Calculated properties

Formula & Symmetry & System & Functional & Remark & E_f [eV] \\
\hline
Sc-Ir-Ni compound Sc2IrNi3 & #166 & neutral vacancy on the Sc sublattice, 24-atom cell, from the pure elements & r²SCAN+rVV10 & - & 2.7 \\
Pb6S2SeTe3 & #12 & neutral vacancy on the S sublattice, 36-atom cell, from the pure elements & PET-MAD-S 1.6 (machine-learned potential) & - & 2.5 \\
hafnium germanide Hf10Ge7 & #162 & neutral vacancy on the Hf sublattice (site 3 of 3), 34-atom cell, Ge-rich & DFT-PBEsol & - & 1.8 \\
copper mercury gallium telluride CuHg2GaTe4 & #82 & neutral vacancy on the Te sublattice, 32-atom cell, from the pure elements & SevenNet-l3i5 (machine-learned potential) & - & 1.6 \\
C14 Laves phase Tc2Sc & #194 & neutral vacancy on the Tc sublattice (6-fold site), 36-atom cell, Sc-rich & PET-OMAD-S (machine-learned potential) & - & 2.5 \\
In8Te3Se3S2 & Pm & neutral S-on-In antisite (site 8 of 8), 32-atom cell, from the pure elements & SevenNet-l3i5+D3(BJ) (machine-learned potential) & doubtful & 1.2 \\
Ti2Nb2C3 & P-1 & neutral Ti-on-Nb antisite, 28-atom cell, from the pure elements & DFT-PBEsol & - & -0.3 \\
Ta-Rh compound Ta4Rh3 & #191 & neutral Ta antisite on the Rh site, 28-atom cell, Ta-rich & r²SCAN+D3(BJ)-ATM & doubtful: it includes the strain energy of another functional's geometry & 0.2 \\
BaMg11Zn & P-1 & neutral Zn-on-Mg antisite (next to 8 Mg and 2 Zn), 26-atom cell, from the pure elements & DFT-HSE06 & doubtful: it includes the strain energy of another functional's geometry & -0.1 \\
magnesium iron oxide Mg2FeO4 & #141 & neutral N interstitial defect, 28-atom cell, from the pure elements & DFT-HSE06 & doubtful: it includes the strain energy of another functional's geometry & -1.4 \\
Cs2LiMnH6 & P-3 & neutral Mn interstitial, 30-atom cell, from the pure elements & PET-OMat-S (machine-learned potential) & - & 2.1 \\
Be-Zr compound Be17Zr2 & #166 & neutral vacancy on the Be sublattice (10-fold site), 38-atom cell, Be-rich & DFT (LDA) & doubtful: it includes the strain energy of another functional's geometry & 2.1 \\
Nb-Pt-Sn compound Nb14PtSn & #65 & neutral Pt antisite on the Nb site (site 2 of 6), 32-atom cell, from the pure elements & DFT-r2SCAN & - & -1.5 \\
Mg-Ga compound Mg2Ga & #157 & neutral vacancy on the Mg sublattice (13-fold site), 54-atom cell, Ga-rich & MS-PBEl & doubtful: it includes the strain energy of another functional's geometry & 0.8 \\
manganese copper oxide MnCu2O5 & #12 & neutral Mn antisite on the Cu site (4-fold site), 32-atom cell, from the pure elements & DFT-HSE06 & doubtful: it includes the strain energy of another functional's geometry & -9.9 \\
AcZn2VN4 & I-42m & neutral Zn-on-N antisite, 32-atom cell, from the pure elements & PET-OMat-S (machine-learned potential) & - & 3.8 \\
SrClBr & #129 & neutral native Br interstitial, 24-atom cell, from the pure elements & DFT-PBEsol & - & 1.3 \\
Ti6BP2 & P-62m & neutral H interstitial, 27-atom cell, from the pure elements & r²SCAN+D3(BJ)-ATM & - & -0.2 \\
La3N2S & #164 & neutral C interstitial defect, 24-atom cell, from the pure elements & r²SCAN+SOC & - & 0.8 \\
magnesium zinc oxide Mg2ZnO3 & #40 & neutral native Mg interstitial, 24-atom cell, from the pure elements & r²SCAN+D4 & doubtful: it includes the strain energy of another functional's geometry & -1.2 \\
indium aluminum antimonide InAl5Sb6 & #156 & neutral native Al interstitial, 48-atom cell, from the pure elements & r²SCAN+rVV10 & - & 2.7 \\
ordered ZnS0.4Se0.2Te0.4 & #8 & neutral vacancy on the S sublattice (site 1 of 2), 30-atom cell, from the pure elements & r²SCAN+SOC & doubtful: it includes the strain energy of another functional's geometry & 3.9 \\
Ir-In compound Ir7In & #225 & neutral B interstitial defect, 32-atom cell, Ir-rich & DFT-PBEsol & doubtful & 1.0 \\
Zr2BTe & #194 & neutral vacancy on the Te sublattice, 32-atom cell, from the pure elements & DFT-HSE06 & doubtful: it includes the strain energy of another functional's geometry & 3.6 \\